Li2TlInO4 (space group I-4m2) / r2SCAN / V/N: 11 Å³ per atom
MgMoO$_4$ (space group I4$_1$/amd) / r2SCAN / enthalpy of formation: -2.4 eV atom⁻¹ [experiment: MgMoO4 (monoclinic, C2/m): formation enthalpy = -1400.4 kJ/mol (298 K)]
PdRu$_2$Zr$_3$ (space group Cmmm), wavelength: 633, thickness: 10 / PBE / lowest plasma energy E$_p$ over electric-field directions: 3.98 eV / power reflection coefficient at 633 nm: 53 % / plasmonic FOM (−Re ε/Im ε) at 633 nm: 0.01 / CIE L*: 75 / CIELAB red–green component: 3 / CIELAB b*: 0.00
LiSrLaCl6 (space group P3) / r2SCAN+rVV10 / theoretical density: 3.52 g/cm³ / energy above the convex hull of competing phases: 17 meV atom⁻¹ / energy of cohesion: 4.45 eV atom⁻¹